Simulation summary

formula; symmetry; system; functional; result
Zr3Ta5C8; C2/m; neutral Ta vacancy (site 3 of 3), 48-atom cell; r2SCAN; density of states N(E) averaged over approximately EF ± 0.4 eV 0.258 states/eV per atom
RhAgP2O8; P-1, #2; neutral P self-interstitial (P_{i}), periodic cell with 36 atoms; PBEsol; "density of states N(E) averaged over approximately EF ± 0.4 eV 0.366 states/eV per atom; cell spin magnetic moment 0.000 μB; largest on-site spin moment 0.000 μB"
AsP3; R3m, #160; neutral As-site vacancy (V_{As}), periodic cell with 64 atoms; BEEF-vdW; density of states N(E) averaged over approximately EF ± 0.4 eV 0.189 states/eV per atom
Ti3CN2; Cmcm, #63; -; LDA; density of states N(E) averaged over approximately EF ± 0.4 eV 0.354 states/eV per atom
Ca2Ni6CuAg3; Imm2, #44; -; PBEsol; "density of states N(E) averaged over approximately EF ± 0.4 eV 1.048 states/eV per atom; mixing energy relative to CaNi3Cu2 and CaNi3Ag2 in the P6/mmm structure 9.681 meV/atom"
SrNiAl2; R-3m, #166; -; BEEF-vdW; density of states N(E) averaged over approximately EF ± 0.4 eV 0.685 states/eV per atom
Ta3V3Rh2; R32, #155; neutral antisite Ta on the Rh sublattice (Ta_{Rh}), periodic cell with 32 atoms; HISS; density of states N(E) averaged over approximately EF ± 0.4 eV 0.510 states/eV per atom
Ti2ZrMoSe8; -; Sb atom occupying a Se lattice site (Sb_{Se}) (next to 1 Mo and 2 Ti) in a sheet, 1 of 16 replaced; r2SCAN; "density of states N(E) averaged over approximately EF ± 0.4 eV 0.260 states/eV per atom; spin polarization ratio near the Fermi energy 28.10 %; cell spin magnetic moment 3.168 μB; largest on-site spin moment 1.793 μB"